Calculated properties

Within CCSD(T)//ωB97X-D3(BJ), the unimolecular decomposition of O$_3$(g) to O$_2$(g) and O(g) (parent molecule: ozone) (remark: not checked against measurements) is found to have a bond dissociation energy at 0 K of 0.69 eV.

Within optB88-vdW//r²SCAN+rVV10, the reaction Hf(NMe2)4 → HfC8H24N4* (in which the surface's N-Si bond parts; Hf(NMe2)4 = tetrakis(dimethylamido)hafnium) on amorphous Si3N4 with 4.3 NH2 and 4.3 NH per nm² (1.16 nm² cell) (remark: r2SCAN+rVV10 missed its lab check on barriers; its edge-sharing tetrahedra may be unusually reactive; one patch of a glass that a learned potential made; the adsorbed molecule has a nearly broken bond; the slab has a lower form) is found to have an activation barrier (from the adsorbed state) of 1.25 eV.